Calculated properties

Q: What does r2SCAN give for the (101) surface of RbMg4Sn3 (P4/mmm)?
A: The surface energy γ is 0.51 J/m^2.

Task: estimate the r2SCAN result for O3-NaScO2 (R-3m).
Answer: E_form -3.13 eV per atom